Q: What does r2SCAN+D3(BJ) give for Cl substituting for S (next to 3 Mo) in TiMoS4 (P-6m2) (6.25% Cl)?
A: The average DOS within approximately ±0.4 eV of the Fermi level is 0.231 states/eV per atom.

Task: estimate the PBEsol result for Na4ClF3 (Pm-3m).
Answer: V/N 15.4 A^3/atom